- W3SnS4Se4 (space group Pm), neutral Se vacancy (site 1 of 4), 24-atom cell, from the pure elements: r2SCAN meta-GGA (remark: doubtful: it includes the strain energy of another functional's geometry) formation energy 0.69 eV
- tetragonal CuY₂Ca (space group P4/mmm), (110) face, film thickness 12.4 Å: DFT (PBEsol) calculated band gap 0.00 eV
- B2PAs (space group I-42d), (110) surface, 11.5 Å film: HISS ionization potential 6.16 eV
- Ga₂AuBa, (001) film, thickness: approx. 14 Å, indexing: ordered cell, substitution: In for outermost Ga: optB88-vdW density of states within about 0.2 eV of the Fermi level 0.645 states/eV per atom